Simulation summary

1. anatase TiO2 (I41/amd), Sn on Ti's site, net spin 1 μB at charge +1 and 0 μB at charge 0: r²SCAN (remark: one charge would lose its carrier to a band; such barriers missed their lab check, and real ones can be far lower) classical capture barrier from the configuration-coordinate curves (electron capture at charge +1) 0.54 eV
2. In_i point defect near the interface of a-HfO₂ on a-In₃GaZn₂O₈, 5.3 Å into the amorphous HfO2 from interface 1, bonded to 6 O at charge +3, bonded to 1 Hf + 4 O at charge +1: HISS (remark: one site in one model; includes a wider rearrangement of the stack; the defect moves or rebonds away from this site; not converged with the cell's size; its depth differs with its charge; the same calculation in HSE06 missed its lab check) transition level above valence band of amorphous In3GaZn2O8 (+3/+1) 2.92 eV
3. Y₃Al₅O₁₂ garnet, chlorine interstitial defect (Clᵢ), under the most favourable growth conditions for the dopant, Δμ_Cl = -1.2 eV relative to the elemental phase: r2SCAN with HSE06 band edges (remark: a lower state may be missing; an unsure finite-size correction; not checked against measurements) formation energy with Fermi level at valence band top (charge +5) 1.96 eV, formation energy with Fermi level at valence band top (charge +4) 2.24 eV
4. dissociation of adsorbed Mo(C₆H₆)₂ to adsorbed Mo(C₆H₆) and C₆H₆ on the Mo(321) surface with CO preadsorbed at a coverage of 6.6 nm⁻², simulation cell of 1.67 nm² in the surface plane: harmonic transition-state theory on r2SCAN+rVV10//rev-vdW-DF2 (remark: the same calculation in rev-vdW-DF2 missed its lab check on clean surfaces' barriers; the saddle has no imaginary mode on a rigid slab; a lower path may have been missed; may be too fast, as any rise to the separated fragments isn't counted) log10 of the reaction probability per collision from the gas (300 °C, if the layer doesn't block it) 0.0
5. 4H-carborundum (P6₃mc), phosphorus–carbon complex (P_{C}–Cᵢ), C(h) site, total magnetization 0 μ_B (q = +1) and 1 μ_B (q = 0): HISS + one-dimensional multiphonon theory with HSE06 coupling (remark: may be a broken-symmetry spin state; it has rearranged away from the named sites; the carrier moves to other atoms on the way, and a lower barrier may exist; one vibration describes it poorly; such values missed their lab check badly, and real capture can be far faster) direct multiphonon capture cross-section at 300 K (hole capture at charge 0) 8.3e-22 cm²
6. H₂O₂ adsorbed on a bare GaN(101̄0) slab, coverage 1.01 per nm², reacted: split into O2H (on Ga) and H (on N), 1 O-H bond opened: HSE06-D3//r2SCAN+rVV10 (remark: not checked against measurements; other products may be lower) reactive adsorption energy from the gas (negative if exothermic) -2.84 eV
7. transformation of HF plus SiH₂(OH)(GeH₃) into SiH₂F(GeH₃) plus H₂O under aqueous conditions, 1 mol dm⁻³ in pure water, undissociated forms, no explicit solvent: LC-ωPBE-D3(BJ)/SMD//B3LYP-D4 (remark: checked against only a few measurements; the continuum hydrates HF too weakly) Gibbs energy of reaction at 25 °C -30.7 kJ/mol
8. gaseous RhO, name: rhodium monoxide: G0W0@ωB97X-D3(BJ)//ωB97X-D3(BJ) (remark: not checked against measurements) binding energy of occupied level 1 (counted from the highest, with levels of like energy grouped) 8.5 eV, binding energy of occupied level 2 (counted from the highest, with levels of like energy grouped) 8.7 eV, binding energy of occupied level 3 (counted from the highest, with levels of like energy grouped) 9.4 eV, binding energy of occupied level 4 (counted from the highest, with levels of like energy grouped) 10.0 eV, binding energy of occupied level 5 (counted from the highest, with levels of like energy grouped) 11.3 eV, binding energy of occupied level 6 (counted from the highest, with levels of like energy grouped) 12.5 eV
9. zinc-blende InP (F-43m), O on P's site next to Si on In's site, charge +1, spin 1/2, about Cs symmetry, nucleus: In with 1 O at 2.27 Å and 3 P at 2.55 to 2.65 Å, 4.02 Å from the atom with the most spin: DD-PBE0 on HSE06 geometries (remark: this charge is never the stable one; the isotropic part lacks core polarization) isotropic ¹¹⁵In hyperfine coupling a 156 MHz, axial ¹¹⁵In hyperfine coupling b (A∥ = a + 2b) 12.1 MHz
10. O vacancy with added NH near the a-Al₂O₃/a-SiO₂ interface, z = 0.6 Å into amorphous Al₂O₃, with z = 0 at interface 1: HSE06 (remark: one site in one model; this method missed its lab check) isotropic N-14 hyperfine coupling of the atom with the most spin (charge state +1) 30.8 MHz
11. the gas-phase ion-pair formation e⁻ + GaF3(OMe2) → GaF3⁻ + Me2O⁺ + e⁻: CCSD(T)//ωB97X-D3(BJ) (remark: not checked against measurements) thermochemical threshold energy at 0 K 9.51 eV
12. non-crystalline Hf₂Si₂O₅N₂, reaction Hf-O + HCl → Hf-Cl + H-O of one molecule with one Hf-O bond, at one 2.02 Å bond picked for a low transition state, with the attacked Hf bonded to 3 O and 2 N, and the leaving O to 1 Si and 1 Hf at an angle of 104° to the bond: r2SCAN on r2SCAN+rVV10 geometries (remark: the same calculation in r2SCAN+rVV10 missed its lab check on reaction energies; a learned potential made the glass; the search is unsure in glasses with a metal; the attacked bond doesn't fully break) reaction energy (from the free gas and the empty glass, negative if favourable) 0.38 eV
13. Ag-for-N substitution in a suspended h-BN monolayer: dielectric-dependent range-separated hybrid r2SCAN (remark: such values missed their lab check) transition level above valence band (+2/+1) 0.58 eV, transition level relative to the vacuum level (+2/+1) -7.27 eV, transition level above valence band (+1/0) 2.68 eV, transition level relative to the vacuum level (+1/0) -5.16 eV, transition level above valence band (0/-1) 6.43 eV, transition level relative to the vacuum level (0/-1) -1.41 eV
14. exchange reaction NiCl₂(g) + In(CH₃)₃(g) → Ni(CH₃)Cl(g) + In(CH₃)₂Cl(g): ωB97X-D3(BJ) Ni-C distance (new bond in the first product) 1.92 Å, Ni-C Mayer bond order (new bond in the first product) 1.07, Hirshfeld charge on the Ni in the first product 0.45 e, In-Cl distance (new bond in the second product) 2.36 Å, In-Cl Mayer bond order (new bond in the second product) 0.92, Hirshfeld charge on the In in the second product 0.62 e
15. the reaction Cu(dmap)2* → Cu(dmap)* + dmap* on Al-terminated θ-CuAl2(001) precovered with 16.4 H per nm², 1.83 nm² cell, dmap: 1-dimethylamino-2-propoxide: harmonic transition-state theory on RPBE//rev-vdW-DF2 (remark: the surface itself rearranges; the layer rearranges into a higher form than its reference, and a lower one may exist; may include a further rebuilding of the surface; may be too fast, as any rise to the separated fragments isn't counted) log10 of the reaction probability per collision from the gas (300 °C, if the layer doesn't block it) -3.1
16. titanium disilicide (TiSi₂) (Cmcm), nickel on the silicon site (Ni_{Si}), most stable of the symmetry-inequivalent sites: PBEsol on r2SCAN geometries (remark: not checked against measurements) solution energy (against bulk Ni and bulk Si) -0.48 eV
17. O-vacancy–2F complex near the interface of an orthorhombic Hf₀.₅Zr₀.₅O₂(100) layer on amorphous Al₂O₃, z = 0.0 Å into amorphous Al₂O₃, with z = 0 at interface 1: r²SCAN (remark: one site in one model; the glass itself may hold the carrier; includes a wider rearrangement of the stack; involves a charge at which the stack's own anions bond to each other; the same calculation in HSE06 missed its lab check) transition level above valence band of orthorhombic Hf0.5Zr0.5O2 (+2/0) 0.70 eV
18. a-In–Ga–Zn–O with cation ratio In:Ga:Zn = 3:1:2, Ga atom (with a share of the trapped electrons; neighbours O at 1.87, 1.97 and 2.01 Å; nearest metal Zn at 2.47 Å; 4.79 Å from the defect) at interstitial H (charge -1; as a hydroxyl; nearest metals Ga at 2.3 Å, Zn at 2.6 Å, In at 2.7 Å, Ga at 2.8 Å and In at 2.8 Å): HSE06 on r2SCAN geometries (remark: such values missed their lab check; a learned potential made the glass; it may ionize in a larger cell; metals trap two of the electrons, and in HSE06 such forms are almost never as stable as charge +1) quadrupole coupling C_Q of ⁷¹Ga -29.1 MHz, field-gradient asymmetry η 0.39
19. the gas-phase dissociative ionization e⁻ + SeMe(tBu) → Se(tBu)⁺ + CH3 + 2 e⁻: r2SCAN-D4//ωB97X-D3(BJ) (remark: not checked against measurements) thermochemical threshold energy at 0 K 10.78 eV
20. reaction Ta(HN(CH3)2)(N(CH3)2)3N* → Ta(N(CH3)2)3N* + HN(CH3)2* on N-terminated ε-TaN(10-11): rev-vdW-DF2 (remark: this method puts whole depositions too far uphill) reaction energy (each species adsorbed separately) -1.60 eV
21. sinoite (disilicon dinitride oxide), carbon–phosphorus complex (C_{N}–P_{Si}), charge +1, spin 1/2, about C1 symmetry, nucleus: O with 2 Si at 1.61 to 1.63 Å, 2.79 Å from the atom with the most spin: PBEsol on HSE06 geometries isotropic ¹⁷O hyperfine coupling a 0.58 MHz, axial ¹⁷O hyperfine coupling b (A∥ = a + 2b) -3.40 MHz, quadrupole coupling eQVzz/h of ¹⁷O -4.85 MHz, net spin on the atom (in its Voronoi cell) 0.019 electrons
22. a-In–Ga–Zn–O with cation ratio In:Ga:Zn = 3:1:1, In atom (bonded to 6 O; 3.69 Å from the defect) at an O vacancy with one H 2.8 Å away (charge -1; as H on metal; the missing O was bonded to 3 In; the metals nearest to the vacant site are In at 1.6 Å, In at 1.8 Å, In at 2.3 Å, In at 3.2 Å and Ga at 3.6 Å): r²SCAN (remark: not checked against measurements; a learned potential made the glass; it may ionize in a larger cell; metals trap two of the electrons, and in HSE06 such forms are almost never as stable as charge +1; without the cell's charged background, about 0.2 eV higher per unit of positive charge; with the core hole its sign may differ) initial-state In 1s binding-energy shift (relative to its element's mean in the defect-free film) -0.03 eV, initial-state In 1s binding-energy shift (relative to the same atom without the defect) 0.03 eV
23. loss of one Cl atom from adsorbed Si₂Cl₆ to the surface, forming SiCl₂SiCl₃* and Cl*, on Si-terminated Mo₅Si₃(110): RPBE//rev-vdW-DF2 (remark: the reactant is unbound in this method, so this means little) activation barrier from the adsorbed reactant 0.75 eV
24. AlN(0001) with 3/4 ML of F (1 ML = one per top-layer Al atom), C atom (bonded to 3 H and Si, and to Al of the surface) of intact adsorbed SiMe3(NMe2), adsorbed at a surface density of 1.00 × 10¹⁴ per cm²: r2SCAN on r2SCAN+rVV10 geometries (remark: the slab has an unscreened polarization field; a bond of the surface opens) Bader charge of C (ground state) -0.96 e, Bader charge of C (with the core hole, counting its charge) -1.55 e, adsorbate's gain of Bader electrons with the core hole (which overstates the charge transfer) 0.15